Simulation summary

Task: estimate the HSE06 (relaxed in HSE06) result for Cl on O's site in amorphous InGaZnO4 of low density (5.24 g/cm³) (mean over sites) (remark: a learned potential made the glass; not checked against measurements; some of its traps are shallow in r2SCAN, and may ionise in a larger cell).
Answer: transition level below conduction band (+1/-1) -0.42 eV